| Crystal | Space group | System | Theory | Remark | Result |
|---|---|---|---|---|---|
| Ag2CuTaTe4 | P-42m | - | DFT (PBEsol) | - | K0 26 GPa |
| TaW2Mo | Imm2 | - | BEEF-vdW | - | mean density of states in a window of roughly ±0.4 eV centred on EF 0.432 states/eV per atom |
| Li3SrTa4O12 | Im-3 | Au substituting for Li, 1 in 6 | hybrid DFT (HSE06) | - | ΔE_sub 5.39 eV |
| Zn3SSe2 (100) surface | I-4m2 | thickness t = 5.9 Å | HISS+SOC | doubtful: it includes the strain energy of another functional's geometry | surface formation energy 0.48 J/m2 |
| Sc2C (10-10) surface | P-3m1 | thickness t = 11.4 Å | DFT (PBEsol) | - | vacuum work function 2.79 eV |
| ordered Ca2AgIn0.5Ga0.5 (11-20) surface | R-3m | thickness t = 7.8 Å | DFT (r2SCAN) | - | theoretical bandgap energy 0.00 eV |
| In2Ga3P2Sb3 | Cm | Mg substituting for In (next to 2 P and 2 Sb), 1 in 6 | r²SCAN+D3(BJ) | doubtful: it includes the strain energy of another functional's geometry | ΔE_sub -0.32 eV |
| ReSSe | I-4m2 | neutral vacancy on the rhenium sublattice, 24-site supercell | hybrid DFT (HSE06) | - | theoretical highest occupied to lowest unoccupied eigenvalue gap 0.000 eV |
| HfZr3CN3 (110) surface | P4mm | thickness t = 9.1 Å | HISS | doubtful: it includes the strain energy of another functional's geometry | surface formation energy 1.64 J/m2 |
| Hf2TaNi | P4/mmm | - | vdW-DF3-opt1 | - | mean density of states in a window of roughly ±0.2 eV centred on EF 0.752 states/eV per atom; average vF 3.174 10⁵ m/s |
| Zr2Sn | Pnma | neutral native zirconium interstitial, 24-site supercell | LAK | - | mean density of states in a window of roughly ±0.4 eV centred on EF 0.713 states/eV per atom |
| Rb2NaP | P63/mmc | - | DFT (PBEsol) | without LO-TO splitting | highest-frequency Γ mode without LO–TO splitting 169 cm^-1 |
| Ag2SiSe3 (010) surface | P21/c | thickness t = 6.9 Å | DFT (PBEsol) | - | CBM depth below vacuum 3.96 eV |
| BaI4 | P-1 | - | SevenNet-l3i5 (machine-learned potential) | - | Hill shear modulus 3.39 GPa; polycrystalline Young's modulus (Hill) 9.03 GPa; Hill-averaged Poisson ratio 0.334; aggregate compressional wave velocity VP 1.818 km/s; transverse elastic wave velocity in the polycrystal 0.907 km/s; ΘD (elastic) 81.16 K |
| ordered BaIn2.5Al1.5 | P-4m2 | neutral vacancy on the aluminum sublattice (4-fold site), pure-element reservoirs, 30-atom supercell | hybrid DFT (HSE06) | doubtful: it includes the strain energy of another functional's geometry | ΔEf 0.80 eV |
| Fe5Pt4Pd | P4/mmm | - | EAM (force field) | - | K0 204 GPa |
| SrSc2Te4 | P21/m | sulfur-on-tellurium substitution (next to 3 Sc), 1 of 16 replaced | DFT (r2SCAN) | - | lattice constant a 4.247 Å; length of lattice vector b 14.59 Å; unit-cell parameter c 7.239 Å; average nearest-neighbor distance at the 3-coordinate dopant site 2.628 Å; volumetric strain based on volume per atom -1.859 % |
| GaAl2N3 (100) surface | I-4m2 | thickness t = 9.4 Å | LDA (VWN) | doubtful: it includes the strain energy of another functional's geometry | surface formation energy 2.41 J/m2 |
| ordered MoS0.5Te1.5 | P3m1 | neutral vacancy on the tellurium sublattice (site 4 of 6), pure-element reservoirs, 36-atom supercell | rVV10 | - | ΔEf 2.21 eV |
| V2MoSi (110) surface | Ama2 | thickness t = 3.8 Å | hybrid DFT (HSE06) | - | vacuum work function 4.03 eV |
| Hg4Se3Te | Pmn21 | neutral Hg vacancy (site 1 of 3), 32-atom cell | hybrid DFT (HSE06) | doubtful | net μ_spin per cell 2 Bohr magnetons |
| AgZnVO4 (100) surface | I-4 | thickness t = 5.1 Å | hybrid DFT (HSE06) | - | theoretical lowest direct bandgap 3.999 eV |
| ordered Mg0.4Zn0.6S0.2Se0.8 | R3m | cadmium-on-magnesium substitution (site 2 of 2), 1 of 8 replaced | SevenNet-l3i5 (machine-learned potential) | - | ΔE_sub 1.33 eV |
| sulvanite-type Cu3VTe4 | - | nickel-on-copper substitution, 1 of 12 replaced | DFT (r2SCAN) | doubtful: the moment doesn't fit the electron count, so bands are partly filled on this k-mesh | net μ_spin per cell 0.655 Bohr magnetons; highest spin moment of any atom 0.449 Bohr magnetons |